Computed values

compound	symmetry	system	functional	remark	result	observed
Sr2UNiO6	Fm-3m	-	HSE12s	-	average volume per atom 13.5 A^3/atom	-
SnC	P6_3/mmc	-	r²SCAN+rVV10	-	mass per unit volume 5.260 g/cc; mean nearest-neighbor separation 2.063 Å; length of lattice vector a 3.573 Å; unit cell dimension c 7.465 Å; Sn-site bond length averaged over the 3 nearest neighbours 2.063 Å	-
Ag3Cu3Ga2	Pmmm	-	r2SCAN	-	ΔH_f 0.04 eV atom⁻¹	-
SrPb2Te3	Immm	-	EV93	-	m_e* 0.18 m0	-
Al2SeS	P21/m	on the lattice of Ga2SeS	r2SCAN	-	hole effective mass (harmonic mean over directions) 0.563 m0	-
SeO3	Cmcm	at 4 GPa	OFR2	-	hole effective mass (harmonic mean over directions) 2.424 m0	-
Mn2FeAs	F-43m	+2% biaxial strain in the (110) plane	PBEsol+DMFT	-	largest long-lived d-shell local moment in the paramagnetic state 2.829 Bohr magnetons; largest instantaneous d-electron local moment 3.123 Bohr magnetons	-
ordered In0.5Al0.5N	C2/m	-	PBEsol	doubtful	m_e* 0.19 m0	-
C6F4I2	P21/c	-2% biaxial strain in the (001) plane	PET-MAD-S 1.6+D3(BJ) (machine-learned potential)	-	strain energy 0.073 meV/atom; mean biaxial stress (tension positive) -0.034 GPa	-
gamma′-Ni3Al	-	+1.6% uniaxial strain along [111]	PET-OMat-S (machine-learned potential)	-	strain energy 2.711 meV/atom; uniaxial stress (tension positive) 4.787 GPa	-
FeCo2PtN	P4/mmm	-	PBEsol	-	mean density of states in a window of roughly ±0.2 eV centred on E_F 0.851 states/eV per atom; spin polarization P close to the Fermi level -59.07 %; maximum local spin moment 2.577 Bohr magnetons; magnetocrystalline anisotropy energy (positive for an easy axis) -0.055 meV/atom; magnetocrystalline anisotropy energy density (positive for an easy axis) -0.825 MJ/m³; orbital magnetic moment of the most magnetic element 0.035 Bohr magnetons	-
Cu2ZnGeS4	Ama2	-	PBEsol	-	m_e* 0.11 m0	-
CoPd	R-3m	at 12 GPa	MN15-L	-	calculated band gap 0.00 eV	Pd0.5Co0.5 (alloy) at ambient pressure: band gap = 0 eV (metallic, no gap)
Cu2MnGeS2Te2	C2	-	SevenNet-l3i5 (machine-learned potential)	-	average volume per atom 23.4 A^3/atom	-
MnBGe	P2_1/m	-	r2SCAN	-	ΔH_f 0.06 eV atom⁻¹	-
ordered CdS0.5Se0.25Te0.25	P3m1	-	r2SCAN	-	hole effective mass (harmonic mean over directions) 0.316 m0	-
CsInZnSe2	Cmme	-	LDA+SOC	-	ΔH_f -0.62 eV atom⁻¹	-
ordered Cd0.5Zn0.5S0.25Se0.75	P3m1	-	r²SCAN0	-	calculated band gap 2.92 eV	-
FeTi2Si2	C2/m	-3% biaxial strain in the (001) plane, other dimensions held	LDA	-	mean density of states in a window of roughly ±0.2 eV centred on E_F 0.497 states/eV per atom; strain energy 36.82 meV/atom; mean biaxial stress (tension positive) -15.37 GPa	-
ordered MgGeP1.5As0.5	Pm	-3% uniaxial strain along [001]	r2SCAN	-	strain energy 5.047 meV/atom; uniaxial stress (tension positive) -2.256 GPa	-
Fe5B2Si	I4/mcm	-	PBEsol	-	mean density of states in a window of roughly ±0.4 eV centred on E_F 0.902 states/eV per atom; spin polarization P close to the Fermi level -40.45 %; maximum local spin moment 1.923 Bohr magnetons	-
Pd3SeS5	R3	-	v2-sregTM	-	mean density of states in a window of roughly ±0.2 eV centred on E_F 0.301 states/eV per atom	-
Cs2TeAt6	I4/m	on the lattice of Rb2TeAt6	HSE06	doubtful	hole effective mass (harmonic mean over directions) 1.114 m0	-
ScFeCr2O6	R3	-	PBEsol	not the ground state	average volume per atom 10.1 A^3/atom	-